Calculated properties

[r2SCAN meta-GGA] Zr₃C₂As₂ (R3̄m): calculated Eg = 0.00 eV
[r2SCAN+rVV10] Ra2Ba2O(O2)3 (Pmma): mass per unit volume = 6.79 g cm⁻³, energy above the lowest-energy combination of other phases = 25 meV per atom, cohesive energy Ec = 4.72 eV atom⁻¹
[HSE06 hybrid DFT] KGaAs₄ (Pnma): calculated direct gap Eg^dir = 0.87 eV, bandgap calculated with spin–orbit coupling (SOC) = 0.84 eV
[r2SCAN+rVV10] AlWO₄ (C2/m): calculated Eg = 1.41 eV